According to r2SCAN+rVV10, the band of the bend of OH bonded to two Al (the 3rd highest in wavenumber of 3 such; 2 modes per cell) at the reacting site before the step Ru(dmbd)(CO)3 → Ru(dmbd)(CO)2* + CO (dmbd = 2,3-dimethylbutadiene) on hydroxylated α-Al2O3(0001) slab bearing 15.3 bridging OH per square nanometer of surface (1.4 nm² cell) (remark: not checked against measurements; less sure, as it couples to atoms that were held) has an out-of-plane IR intensity per cell of 4.6 km/mol.
According to DFT-r2SCAN, interstitial Ga in zinc-blende GaP in F-43m (charge +3) (remark: such values missed their lab check, which had only other elements; one k-point can split like atoms by about 0.3 eV) has an initial-state Ga 2p core-level binding energy shift relative to the pristine crystal for an atom 0.0 Å from the defect center of 2.06 eV, an initial-state contribution to the P 2p XPS binding-energy shift from the pristine crystal, averaged over 4 atoms 2.4 Å from the defect centre of 1.30 eV, an initial-state contribution to the Ga 2p XPS binding-energy shift from the pristine crystal, averaged over 6 atoms 2.9 Å from the defect centre of 1.20 eV and an initial-state contribution to the P 2p XPS binding-energy shift from the pristine crystal, averaged over 5 atoms 4.6 Å from the defect centre of 0.77 eV.
At the ωB97X-D3(BJ) level, the activated complex through which Nb(CH3)3Cl2 and Zn(C2H5)2 exchange ligands in the gas phase to form Nb(C2H5)(CH3)2Cl2 and Zn(C2H5)(CH3) (singlet path) shows a bond order (Mayer) of the additional Cl···Zn bonding interaction between the reactants of 0.52 and a sum of Hirshfeld atomic charges Σq over the fragment from reactant 1 of -0.07 e.
According to DFT-r2SCAN, the Li(Ga)-Si(Ga) complex in α-GaN (charge 0, Cs symmetry, local vibrational mode: the 9th highest of 11, in a phonon gap) has a KE(defect Si)/KE(mode) of 0.42, a fractional contribution to the mode's kinetic energy from the largest contributor of 3 nitrogen atoms 1.79 Å from the defect's silicon of 0.10, a fraction of the mode's kinetic energy on an N atom 1.79 Å from the defect's Si (2nd largest fraction among 3 such atoms) of 0.10, a proportion of the vibrational mode's kinetic energy carried by an N neighbour 1.79 Å away from the Si of the defect (3rd greatest share of 3 such neighbours) of 0.07 and a tilt of the defect Si atom's oscillation direction away from the c-axis of 89 deg.
According to DFT-r2SCAN, an O atom (bonded to 3 In and 1 Ga; 3.82 Å from the defect) at an O vacancy holding one H (charge +1; as H on metal; the missing O was bonded to 3 In; nearest metals In at 2.0 Å, In at 2.5 Å, In at 3.2 Å, In at 3.3 Å and Ga at 3.5 Å) in amorphous In-Ga-Zn oxide (In:Ga:Zn = 3:2:1) (remark: not checked against measurements; a learned potential made the glass; without the cell's charged background, about 0.2 eV higher per unit of positive charge; with the core hole its sign may differ) has an O 1s BE shift (initial state only) vs. mean O BE of the defect-free film of -0.12 eV and an initial-state oxygen 1s core-electron binding energy minus that of the same atom without the defect of 0.00 eV.
At the DFT-r2SCAN level, the 13 O atoms (those within 4 Å of the defect) at an O vacancy (charge +2; the missing O was bonded to 1 In and 2 Ga; nearest metals Ga at 2.4 Å, Ga at 2.6 Å, In at 2.6 Å, In at 3.0 Å and Ga at 3.1 Å) in amorphous In-Ga oxide (In:Ga = 1:5) (remark: not checked against measurements; a learned potential made the glass; includes a lasting rearrangement of the glass; without the cell's charged background, about 0.2 eV higher per unit of positive charge) shows a mean initial-state chemical shift in O 1s binding energy with respect to the same sites in the defect-free host of 0.08 eV.
At the HSE06 on r2SCAN geometries level, an In atom (with a share of the trapped electrons; neighbours O at 2.12, 2.13, 2.15 and 2.16 Å; nearest metal In at 2.84 Å; 2.08 Å from the defect) at an O vacancy (charge 0; the missing O was bonded to 3 In; nearest metals In at 1.4 Å, In at 2.1 Å, In at 2.2 Å, Ga at 3.1 Å and Zn at 3.3 Å) in amorphous phase of In-Ga-Zn-O with 2:3:1 cation stoichiometry (remark: such values missed their lab check, which had only other elements; a learned potential made the glass) shows a ¹¹⁵In nuclear quadrupole coupling constant (C_Q) of -173 MHz and a quadrupolar asymmetry parameter ηQ of 0.75.
According to ωB97M-V//ωB97X-D3(BJ), the gas-phase insertion Ru(CH3)Cp(CO)2 + SiF2 → Ru(SiF2CH3)Cp(CO)2 has a κ_Eckart (highest TS, 100 °C) of 1, a κ_Eckart (highest TS, 200 °C) of 1, a κ_Eckart (highest TS, 300 °C) of 1 and a κ_Eckart (highest TS, 400 °C) of 1.
According to DFT-r2SCAN, the P(Si)-P(Si) complex in beta-Si3N4 in P63/m (net spin 1 μB at charge +1 and 0 μB at charge 0, in a metastable form at charge +1) (remark: it has rearranged away from the named sites; one charge is never the lowest (negative U); such barriers missed their lab check, and real ones can be far lower) has a ΔEb for e⁻ capture (Marcus), initial charge state +1 of 1.21 eV, a classical hole capture barrier at charge 0 from the configuration coordinate diagram of 0.00 eV and a hole capture barrier from Marcus theory (initial charge state 0) of 0.01 eV.
At the r2SCAN+rVV10 + harmonic transition-state theory on rescaled rev-vdW-DF2 geometries and vibrations level, outward diffusion of O at the Ru(10-10) surface (the most weakly bound atom of an adsorbed layer of 4.3 O atoms/nm² (3 per cell), with the others left on the surface, from its most stable site up to 2.15 Å deep to that on the surface) (remark: not checked against measurements; rough, as the saddle is mainly a motion of other atoms; the saddle leads to a state with another adatom moved; almost no barrier, so only a formal rate) shows a log10 k (k in s⁻¹) at 200 °C of 12.8, a log10 k (k in s⁻¹) at 300 °C of 12.8 and a log10 k (k in s⁻¹) at 400 °C of 12.9.
According to DFT-r2SCAN, the Al(La)-H(i) complex in hexagonal La2O3 (charge -1, Cs symmetry, local vibrational mode: the 2nd highest of 7) has a harmonic vibrational frequency of 918 cm⁻¹ and an ω_harm (70-site cell, 1 k-point) of 908 cm⁻¹.
At the r2SCAN-D4/SMD//B3LYP-D4 with 12 explicit outer waters level, the equilibrium [La(C6H4O2)(H2O)6]⁺ + C6H4O2²⁻ ⇌ [La(C6H4O2)2(H2O)5]⁻ + H2O in aqueous solution (ligand, in any protonation state: catecholate) (remark: the same calculation in ωB97M-V/SMD missed its lab check; the method's mean absolute error on like measurements is 2.9 log units) shows a base-10 logarithm of the binding constant K at 25 °C of 6.4.